Simulation summary

According to HSE06, a germanium monovacancy near the interface of Al2O3 with the (001) face of germanium (7.6 Å into the germanium beneath its Al2O3-covered top (001) surface (interface 1), position bonded to 4 Ge) (remark: one site in one model; a nearby site is lower; a lower state of another sort isn't counted; not converged with the cell's size; this method missed its lab check) has a vertical transition level relative to the Ge valence band maximum, q = -2 → -3 of 0.70 eV, a relaxation energy after the vertical transition from charge -2 to -3 of 0.08 eV, a vertical transition level relative to the Ge valence band maximum, q = -3 → -2 of 0.54 eV, a relaxation energy after the vertical transition from charge -3 to -2 of 0.08 eV and a mass-weighted distortion ΔQ (-2/-3) of 2.2 amu^½ Å.